DFT results

| crystal | space group | method | result |
|---|---|---|---|
| tetragonal Sn2CoLa | No. 129 | r²SCAN+rVV10 | largest atomic moment 1.26 μB; magnetisation 0.00 T; size of the spin polarisation at Fermi level 0.00 %; lead of parallel spins over the best other order -103 meV per magnetic atom |
| triclinic SnTi8Si7 | No. 2 | DFT-r2SCAN | mean energy of a set of vacancies 1.47 eV |